amorphous In-Ga-Zn oxide (In:Ga:Zn = 1:3:2), Ga atom (neighbours O at 1.85, 1.86 and 1.87 Å; H at 1.57 Å; nearest metal Ga at 3.03 Å; 1.57 Å from the defect) at interstitial H (charge -1; as H on metal; nearest metals Ga at 1.6 Å, Ga at 2.4 Å, Zn at 2.4 Å, Ga at 2.8 Å and Zn at 2.9 Å) by r2SCAN ΔSCF (remark: not checked against measurements; a learned potential made the glass; usually not the lowest form at this charge; includes a lasting rearrangement of the glass; without the cell's charged background, about 0.2 eV higher per unit of positive charge) -> core-level Ga 2p binding-energy shift (relative to its element's mean in the defect-free film) 0.09 eV
low-density amorphous InGaZnO<sub>4</sub> (4.75 g/cm³), Ga atom (with a share of the trapped electrons; neighbours O at 1.82, 1.85 and 1.88 Å; nearest metal In at 2.65 Å; 1.9 Å from the defect) at an O vacancy holding one H (charge -1; as H on metal; the missing O was bonded to 2 In and 1 Ga; nearest metals Ga at 1.9 Å, In at 2.0 Å, In at 2.2 Å, Zn at 3.3 Å and Zn at 3.4 Å) by HSE06 ΔSCF on r2SCAN geometries (remark: not checked against measurements; a learned potential made the glass; the structure isn't a minimum in HSE06; metals trap two of the electrons, and in HSE06 such forms are almost never as stable as charge +1; without the cell's charged background, about 0.2 eV higher per unit of positive charge) -> core-level Ga 2p binding-energy shift (relative to its element's mean in the defect-free film) -0.69 eV
a-GaZnO (Ga:Zn = 1:2), Ga atom (neighbours O at 1.85, 1.86 and 1.93 Å; H at 1.54 Å; nearest metal Zn at 3.15 Å; 1.54 Å from the defect) at an O vacancy holding one H (charge +1; as H on metal; the missing O was bonded to 2 Ga and 2 Zn; nearest metals Ga at 1.7 Å, Zn at 2.5 Å, Zn at 2.7 Å, Zn at 3.4 Å and Ga at 3.6 Å) by r2SCAN ΔSCF (remark: not checked against measurements; a learned potential made the glass; includes a lasting rearrangement of the glass; without the cell's charged background, about 0.2 eV higher per unit of positive charge) -> core-level Ga 2p binding-energy shift (relative to its element's mean in the defect-free film) 0.16 eV
amorphous form of Ga<sub>2</sub>O<sub>3</sub>, Ga atom (with a share of the trapped electrons; neighbours O at 1.92, 1.95 and 1.97 Å; nearest metal Ga at 2.36 Å; 2.71 Å from the defect) at an O vacancy holding one H (charge -1; as H on metal; the missing O was bonded to 3 Ga; nearest metals Ga at 1.7 Å, Ga at 1.9 Å, Ga at 2.2 Å, Ga at 2.7 Å and Ga at 3.2 Å) by HSE06 ΔSCF on r2SCAN geometries (remark: not checked against measurements; a learned potential made the glass; metals trap two of the electrons, and in HSE06 such forms are almost never as stable as charge +1; without the cell's charged background, about 0.2 eV higher per unit of positive charge) -> core-level Ga 2p binding-energy shift (relative to its element's mean in the defect-free film) -0.82 eV
non-crystalline HfO<sub>2</sub> layer over a non-crystalline InGaZnO<sub>4</sub> underlayer, Ga atom (bonded to 4 O at 1.82 to 1.88 Å; 2.7 Å from the defect's centre; 5.8 Å into the amorphous InGaZnO4 from the interface) at an O vacancy (charge +2; 6.5 Å into the amorphous InGaZnO4 from the interface) in a stack by r2SCAN ΔSCF on HSE06 geometries (remark: atoms' shifts narrowly missed their lab check; one small model of the interface) -> core-level Ga 2p binding-energy shift (relative to the mean line inside the amorphous InGaZnO4 without the defect) 0.78 eV
a-InGaO (In:Ga = 1:1), Ga atom (with a share of the trapped electrons; neighbours O at 1.90, 1.90, 2.00 and 2.16 Å; nearest metal In at 2.65 Å; 3.3 Å from the defect) at interstitial H (charge -1; as a hydroxyl; nearest metals Ga at 2.5 Å, Ga at 2.5 Å, Ga at 2.5 Å, In at 2.5 Å and Ga at 3.1 Å) by HSE06 ΔSCF on r2SCAN geometries (remark: not checked against measurements; a learned potential made the glass; metals trap two of the electrons, and in HSE06 such forms are almost never as stable as charge +1; includes a lasting rearrangement of the glass; without the cell's charged background, about 0.2 eV higher per unit of positive charge) -> core-level Ga 2p binding-energy shift (relative to its element's mean in the defect-free film) -0.37 eV
wurtzite gallium nitride [P6<sub>3</sub>mc], defect pair of S incorporated on the N sublattice and a Ga vacancy, charge -2, atom: Ga with 3 N at 1.92 to 1.94 Å and 1 S at 2.25 Å, 2.3 Å from the defect by r2SCAN ΔSCF (remark: such values missed their lab check, which had only other elements) -> core-level Ga 2p binding-energy shift (relative to the perfect crystal) -0.47 eV, initial-state part of the Ga 2p shift (relative to the perfect crystal) -0.35 eV, final-state (screening) part of the Ga 2p shift (relative to the perfect crystal) -0.12 eV
a-InGaO (In:Ga = 3:1), metal with a share of the trapped electrons at interstitial H (charge -1; with two electrons trapped on metals) by LAK ΔSCF on r2SCAN geometries (remark: not checked against measurements; a learned potential made the glass; without the cell's charged background, about 0.2 eV higher per unit of positive charge; some sites may ionize in a larger cell; some sites include a lasting rearrangement of the glass; most sites are probably less stable than at charge +1) -> core-level Ga 2p binding-energy shift (relative to its element's mean in the defect-free film, mean over 4 sites where that is Ga) -0.33 eV, core-level Ga 2p binding-energy shift (relative to its element's mean in the defect-free film, lowest of 4 sites where that is Ga) -0.70 eV, core-level Ga 2p binding-energy shift (relative to its element's mean in the defect-free film, highest of 4 sites where that is Ga) -0.20 eV